First-principles data

Sn3GeTe4 [Pm-3m]
functional: PBE
density: 6.180 g/cm³
mean distance to the nearest neighbour: 3.160 Å
lattice constant a: 6.319 Å
mean distance from the Ge site to its 6 nearest neighbours: 3.160 Å

SnAs2CSe5 [P3m1]
functional: rev-vdW-DF2
density: 5.788 g/cm³
mean distance to the nearest neighbour: 2.634 Å
lattice constant a: 3.798 Å
lattice constant c: 15.51 Å
mean distance from the Sn site to its 6 nearest neighbours: 2.912 Å

BiAuH2F2 [R3m, No. 160]
functional: PBE+D3(BJ)
remark: doubtful
density: 8.092 g/cm³
mean distance to the nearest neighbour: 2.134 Å

NiPb3P4 [I-42m]
functional: PBEsol
density: 6.714 g/cm³
mean distance to the nearest neighbour: 2.350 Å
lattice constant a: 5.826 Å
lattice constant c: 11.72 Å
mean distance from the Pb site to its 4 nearest neighbours: 2.676 Å

Ba2ScNbO6 [P4/mmm]
functional: PBE
density: 5.858 g/cm³
mean distance to the nearest neighbour: 2.190 Å
lattice constant a: 4.146 Å
lattice constant c: 8.386 Å
mean distance from the Nb site to its 6 nearest neighbours: 2.032 Å

ordered In0.5Ga0.25Al0.25P [Cm, No. 8]
functional: r2SCAN
density: 4.098 g/cm³
mean distance to the nearest neighbour: 2.408 Å
lattice constant a: 13.29 Å
lattice constant b: 4.003 Å
lattice constant c: 6.966 Å
β of the conventional cell: 99.88 °

As2SiWO8 [Pm, No. 6]
functional: rev-vdW-DF2
density: 4.592 g/cm³
mean distance to the nearest neighbour: 1.740 Å
lattice constant a: 4.874 Å
lattice constant b: 6.787 Å
lattice constant c: 5.358 Å
β of the conventional cell: 92.24 °

HfSiC2 [P6_3mc, No. 186]
functional: PBE
density: 7.224 g/cm³
mean distance to the nearest neighbour: 1.976 Å
lattice constant a: 3.308 Å
mean distance from the Hf site to its 4 nearest neighbours: 2.137 Å

zincblende NbN
functional: PBEsol
density: 6.756 g/cm³
mean distance to the nearest neighbour: 2.044 Å
lattice constant a: 4.719 Å
mean distance from the Nb site to its 4 nearest neighbours: 2.044 Å
expt.: NbN (δ, cubic, Fm-3m): density = 8.3 g/cm³

HfReS2Se2 [P3m1, No. 156]
functional: PBE+D3(BJ)
density: 7.915 g/cm³
mean distance to the nearest neighbour: 2.508 Å
lattice constant a: 3.432 Å
lattice constant c: 12.07 Å
mean distance from the Hf site to its 6 nearest neighbours: 2.586 Å

ordered In0.5Ga0.5Sb [P3m1, No. 156]
functional: PBE
density: 5.343 g/cm³
mean distance to the nearest neighbour: 2.745 Å
lattice constant a: 4.532 Å
lattice constant c: 7.480 Å
mean distance from the Sb site to its 4 nearest neighbours: 2.787 Å

InLiMn2O4 [Pmm2, No. 25]
functional: PBEsol
density: 5.666 g/cm³
mean distance to the nearest neighbour: 2.133 Å
lattice constant a: 3.181 Å
lattice constant b: 4.260 Å
lattice constant c: 6.393 Å
mean distance from the In site to its 6 nearest neighbours: 2.216 Å